Calculated properties

Task: estimate the HSE result for monoclinic Sn₂SiSe₂S₂ [Cm] (remark: doubtful: the cell and its end members may not have kept one structure).
Answer: mixing enthalpy with respect to Cm Sn₂SiSe₄ and Cm Sn₂SiS₄ -8.438 meV per atom